{"compound": "the reaction Mo(cyclo[CCHCHCHCH])(Cp)* → Mo(Cp)* + cyclo[CCHCHCHCH]* on Mo(111)", "method": "harmonic transition-state theory on optB88-vdW//rev-vdW-DF2", "remark": "the same calculation in rev-vdW-DF2 missed its lab check on barriers; an adsorbate's ring lies on the surface, and has nearly left its metal; the barrier may be far too high, as the path may not begin at the reactant's lowest pose", "log10(k_f/s⁻¹) at 200 °C": 3.5, "log10(k_f/s⁻¹) at 300 °C": 5.1, "log10(k_f/s⁻¹) at 400 °C": 6.2}
{"compound": "decomposition of surface-bound N2H4 to surface-bound NH2NH and H on Ru(0001) with 5.9 coadsorbed O atoms per nm²", "system": "1.02 nm² cell", "method": "harmonic transition-state theory on r2SCAN+rVV10//rev-vdW-DF2", "remark": "the same calculation in rev-vdW-DF2 missed its lab check on clean surfaces' barriers", "log10(k_f/s⁻¹) at 200 °C": 3.4, "log10(k_f/s⁻¹) at 300 °C": 5.1, "log10(k_f/s⁻¹) at 400 °C": 6.4, "base-10 logarithm of the per-site reverse rate constant in s⁻¹ at 300 °C and unit coverages": 1.3}
{"compound": "AlI3(ads) → AlI2(ads) + I(ads) on iPr-amd-precovered (1.2 nm⁻²) Al/Ni-terminated NiAl(110)", "system": "1.64 nm² cell, iPr-amd: N,N'-diisopropylacetamidinate", "method": "harmonic transition-state theory on RPBE//rev-vdW-DF2", "remark": "a bond is so stretched that an adsorbate may be little more than its pieces; an adsorbed state may be short-lived; it may split as it lands; no saddle was found on the path; may be too fast, as any rise to the separated fragments isn't counted; the reactant is unbound in this method, so this means little", "log10(k_f/s⁻¹) at 200 °C": 13.0, "log10(k_f/s⁻¹) at 300 °C": 13.1, "log10(k_f/s⁻¹) at 400 °C": 13.1}
{"compound": "CCH2CHCC(ads) → CCHCHCC(ads) + H(ads) on the Ir(100) surface", "method": "harmonic transition-state theory on r2SCAN+rVV10//rev-vdW-DF2", "remark": "the same calculation in rev-vdW-DF2 missed its lab check on barriers", "log10(k_f/s⁻¹) at 200 °C": 5.6, "log10(k_f/s⁻¹) at 300 °C": 6.9, "log10(k_f/s⁻¹) at 400 °C": 7.9, "base-10 logarithm of the per-site reverse rate constant in s⁻¹ at 300 °C and unit coverages": 3.2}